Simulation summary

compound, space group, case, method, remark, result
orthorhombic Sr2Ca3O5, "Immm, no. 71", -, r²SCAN, -, density ρ 4.12 g/cc; E_hull (compound itself excluded from the hull) 28 meV atom⁻¹; cohesive energy (E_coh) 5.50 eV atom⁻¹
LaSnSbO6, Pna21, -, r2SCAN+rVV10, -, calculated lowest direct bandgap 3.10 eV
tetragonal Cu2HfO3, "P4/nmm, no. 129", -, r²SCAN, -, net magnetization 0.00 Bohr magnetons per atom
orthorhombic CoRhGe, "Cmcm, no. 63", -, r²SCAN, -, net magnetization 0.00 Bohr magnetons per atom
Y4RuPt6Ge6, Im-3m, -, the RPA on formation and cohesion (on r2SCAN's orbitals), -, random-phase-approximation (RPA) formation energy -1.00 eV atom⁻¹; E_coh (RPA) 5.73 eV atom⁻¹
monoclinic CuW2O6, "P21/c, no. 14", -, r²SCAN, -, formation enthalpy -1.98 eV atom⁻¹
cubic Co4Ni, "P213, no. 198", -, r²SCAN, -, density ρ 8.97 g/cc; E_hull (compound itself excluded from the hull) 81 meV atom⁻¹; cohesive energy (E_coh) 4.65 eV atom⁻¹; DOS at EF 0.81 per eV per atom
rhombohedral Ni4Sn7As6, "R-3, no. 148", -, r²SCAN, -, cell volume per atom 20.0 A^3/atom
monoclinic V2AlAs3, "P21, no. 4", -, r2SCAN+rVV10, -, density ρ 5.30 g/cc; E_hull (compound itself excluded from the hull) 61 meV atom⁻¹; cohesive energy (E_coh) 4.39 eV atom⁻¹; DOS at EF 0.16 per eV per atom
Ba8Mo8O23, P4/mmm, "double counting: following, bands: pbesol, kelvin: 600", PBEsol+DMFT at 600 K, -, magnetic-ion contribution to the states at the poorer edge of the DMFT gap (0 if there is no gap or a wide band sets it) 0.00 %
triclinic FeSeCl7, "P1, no. 1", -, the RPA on the spins' coupling (on r2SCAN+U's orbitals), too small to rank the orders, E_AFM − EFM (RPA) 0.0 meV per magnetic atom
hexagonal W3BC2, "P-6m2, no. 187", (11-20) face, r²SCAN, -, surface energy per unit area 2.89 J m⁻²
monoclinic PbTiO4, "C2/c, no. 15", -, r2SCAN+rVV10, -, cell volume per atom 11.4 A^3/atom
MnGa2Si3, Pmm2, -, r²SCAN, -, "largest local moment 3.62 μ_B; magnetization 0.03 T; modulus of the electron spin polarization P(EF) 3 %; lowest energy among non-FM spin configurations, referenced to FM -17 meV per magnetic atom"
monoclinic RbHg2O2, "C2/m, no. 12", -, HSE06, -, calculated lowest direct bandgap 2.08 eV; bandgap calculated with spin–orbit coupling (SOC) 1.94 eV
monoclinic Sc2NbO5, "P21/c, no. 14", -, r²SCAN, -, cell volume per atom 12.1 A^3/atom